At the CCSD(T)//ωB97X-D3(BJ) level, the gas-phase DEA reaction SiCl₂I₂ + e⁻ → SiCl₂I⁻ + I (remark: not checked against measurements) shows an Eth (thermochemical, 0 K) of -0.11 eV.